According to r2SCANh, the Vac(Zn)[0] defect in rhombohedral magnesium zinc oxide Mg3Zn2O5 [R-3m] (calculated in a cell of 40 atoms) has a calculated widest gap near the Fermi level of 4.222 eV, a calculated gap between filled and empty levels of 0.000 eV, a net spin moment of the cell of 2 μB and a largest spin moment on one atom of 0.229 μB.